Formula & System & Method & Remark & DW width 2ξ from tanh fit [angstrom] \\
\hline
head-to-tail 90° domain wall on (101) in tetragonal PbTiO3 & - & PBEsol & the same calculation in r2SCAN+rVV10 missed its lab check & 3.1 \\
the 180° domain wall on (110) in tetragonal KNbO3 & at -1% biaxial strain across the polar axis & r2SCAN+rVV10 & this method missed its lab check & 3.0 \\
R3c LiTaO3 with a 180° domain wall on (11-20) & ferroelectric Y wall, ε11 = ε22 = -1% (3 ∥ polar axis) & r2SCAN & - & 2.8 \\
the 180° domain wall on (10-10) in R3c LiNbO3 & the X wall, at +1% biaxial strain across the polar axis & r2SCAN+rVV10 & - & 2.2 \\